Crystal & Space group & System & Method & Remark & Result \\
\hline
α-GaN & - & gold interstitial, defect charge of +1 & r2SCAN meta-GGA & such values missed their lab check, which had only other elements & initial-state Ga 2p binding-energy shift from the perfect crystal (one atom 5.1 Å from the defect's centre) 0.76 eV \\
monoclinic Ga2O3 & - & zinc–indium defect pair (Zn_Ga–In_Ga), q = -1, 6-fold coordinated Ga site, host Ga–O bond lengths 1.94–2.07 Å & r2SCAN meta-GGA & such values missed their lab check, which had only other elements & initial-state Ga 2p binding-energy shift from the perfect crystal (mean over 2 atoms 2.7 Å from the defect's centre) -0.52 eV; initial-state Ga 2p binding-energy shift from the perfect crystal (one atom 4.0 Å from the defect's centre) -0.51 eV; initial-state Ga 2p binding-energy shift from the perfect crystal (one atom 4.1 Å from the defect's centre) -0.33 eV \\
zinc-blende GaAs & F-43m & S on As's site next to Si on Ga's site, charge 0 & r2SCAN meta-GGA & such values missed their lab check, which had only other elements; one k-point can split like atoms by about 0.3 eV & initial-state Ga 2p binding-energy shift from the perfect crystal (mean over 3 atoms 2.9 Å from the defect's centre) 0.21 eV; initial-state Ga 2p binding-energy shift from the perfect crystal (mean over 5 atoms 4.3 Å from the defect's centre) 0.07 eV; initial-state Ga 2p binding-energy shift from the perfect crystal (mean over 3 atoms 5.5 Å from the defect's centre) -0.14 eV \\